Simulation summary

When the band of the Si-O stretch of OH bonded to Hf and Si (one mode per cell) at the reacting site before the step O-H* + O-HfCl3* → (O)2HfCl2* + HCl (earlier: HfCl4 binds at O-H and loses Cl as HCl) on amorphous SiO2 with 4.1 OH per nm² (1.5 nm² cell) is calculated with rev-vdW-DF2 (remark: not checked against measurements; one small patch, and a learned potential made the glass), the integrated IR absorption intensity per cell, polarised along the surface normal is 15 km/mol.
When the band of the umbrella of CH3 bonded to N (mixed with the antisymmetric deformation of CH3 bonded to N; 3 modes per cell) at the reacting site after the step Si-H* + Hf(NEtMe)4 → Si-Hf(NEtMe)3* + HNEtMe on hydrogen-terminated silicon (111) with one hydrogen atom on every surface atom (1.2 nm² cell) is calculated with r²SCAN+rVV10 (remark: not checked against measurements; this method's intensities are noisy on Si and Ge, and weak ones by twofold or more; the product may have lower forms), the integrated IR absorption intensity per cell, polarised along the surface normal is 0.4 km/mol.
We ran PBEsol on the band of the rock of CH3 bonded to Si (mixed with the antisymmetric Si-C stretch of CH3 bonded to Si; the 3rd highest in wavenumber of 3 such; one mode per cell) at the reacting site after the step N-H* + SiMe2(NMe2)2 → N-SiMe2(NMe2)* + HNMe2 on β-Si3N4(0001) with 6.0 NH2/nm² and 6.0 NH/nm² (1.5 nm² cell) (remark: not checked against measurements; the product may have lower forms; rough, from few k-points) and found that its in-plane IR intensity per cell (x + y) is 2.3 km/mol.